Computed values

| crystal | symmetry | case | method | remark | result |
|---|---|---|---|---|---|
| anatase TiO2 | I41/amd | Bi on Ti's site, in its lowest form at each charge | HSE | an unsure charge correction; not checked against measurements | formation energy change ΔE_form at the VBM for defect charge +1 and a +1.5% hydrostatic change in cell volume -223 meV; ΔE_form (+2% biaxial strain, (001) plane, q = +1, EF at VBM) -194 meV; change in defect formation energy at +1% strain under uniaxial stress along [100], charge state +1, Fermi level at the VBM -35 meV |
| Ga1 In1 O4 Zn1 | P2/m, no. 10 | Zn–vacancy complex (Zn_Ga–Va_O), ordered-cation model, ground-state structure for each q | HSE | a charge isn't stable at this strain; not checked against measurements | formation energy change ΔE_form at the VBM for defect charge -1 and a +1.5% hydrostatic change in cell volume 39 meV; ΔE_form (+2% biaxial strain, (001) plane, q = -1, EF at VBM) 34 meV |
| diamond cubic Si | Fd-3m | interstitial Mg, in its lowest form at each charge | HSE | unreliable, as a carrier is only weakly bound | ΔE^f (q = 0, hydrostatic, ΔV/V0 = +1.5%) -93 meV |
| CuAu-type InGaAs2 | - | antisite Ga on the As sublattice (Ga_As), ordered alloy, lowest-energy configuration for each charge state | HSE | a charge isn't stable at this strain; not checked against measurements | formation energy change ΔE_form at the VBM for defect charge -1 and a +1.5% hydrostatic change in cell volume -26 meV; ΔE_form (+2% biaxial strain, (001) plane, q = -1, EF at VBM) 57 meV; change in defect formation energy at -1% strain under uniaxial stress along [100] of the tetragonal cell for charge state -1, most favorable orientation, Fermi level at the VBM -108 meV; change in defect formation energy at +1% strain under uniaxial stress along [100] of the tetragonal cell for charge state -1, most favorable orientation, Fermi level at the VBM -45 meV |
| α-quartz SiO2 | - | Mg–vacancy complex (Mg_Si–Va_O), charge-state-specific ground-state geometry | HSE | it may have changed its form; not checked against measurements | ΔE^f (q = 0, hydrostatic, ΔV/V0 = +1.5%) -63 meV; formation energy at +1% strain under [100] uniaxial stress relative to the unstrained crystal, charge state 0, energetically most favourable orientation -65 meV |